GaF3 (#227); r²SCAN shifted to the HSE06 gap; threshold energy for direct absorption of 10 per micrometer: 8.75 eV; direct absorption coefficient at 589 nm: 0.00 per μm; theoretical maximum power conversion efficiency of a 0.5 μm thick solar cell from direct absorption: 0.0 %
RhCaNaH6 (#216); r²SCAN shifted to the HSE06 gap; threshold energy for direct absorption of 10 per micrometer: 5.37 eV; direct absorption coefficient at 589 nm: 0.00 per μm; theoretical maximum power conversion efficiency of a 0.5 μm thick solar cell from direct absorption: 0.0 %
SnZnF6 (#225); r²SCAN shifted to the HSE06 gap; threshold energy for direct absorption of 10 per micrometer: 7.66 eV; direct absorption coefficient at 589 nm: 0.00 per μm; theoretical maximum power conversion efficiency of a 0.5 μm thick solar cell from direct absorption: 0.0 %
BiTlCs2F6 (#225); r²SCAN shifted to the HSE06 gap + spin-orbit coupling; threshold energy for direct absorption of 10 per micrometer: 4.27 eV; direct absorption coefficient at 589 nm: 0.00 per μm; theoretical maximum power conversion efficiency of a 0.5 μm thick solar cell from direct absorption: 6.4 %
VRbF3 (#221); r²SCAN+U shifted to the HSE06 gap; threshold energy for direct absorption of 10 per micrometer: 5.83 eV; direct absorption coefficient at 589 nm: 0.00 per μm; theoretical maximum power conversion efficiency of a 0.5 μm thick solar cell from direct absorption: 0.0 %
ScCuFr2Cl6 (#225); r²SCAN+rVV10 shifted to the HSE06 gap; threshold energy for direct absorption of 10 per micrometer: 4.36 eV; direct absorption coefficient at 589 nm: 0.00 per μm; theoretical maximum power conversion efficiency of a 0.5 μm thick solar cell from direct absorption: 0.2 %
Cs2HfCl6 (Fm-3m); r²SCAN+rVV10 shifted to the HSE06 gap; threshold energy for direct absorption of 10 per micrometer: 5.77 eV; direct absorption coefficient at 589 nm: 0.00 per μm; theoretical maximum power conversion efficiency of a 0.5 μm thick solar cell from direct absorption: 0.0 %
spinel Mn3MgLi2O8; r²SCAN+U shifted to the HSE06 gap; threshold energy for direct absorption of 10 per micrometer: 4.38 eV; direct absorption coefficient at 589 nm: 0.00 per μm; theoretical maximum power conversion efficiency of a 0.5 μm thick solar cell from direct absorption: 0.0 %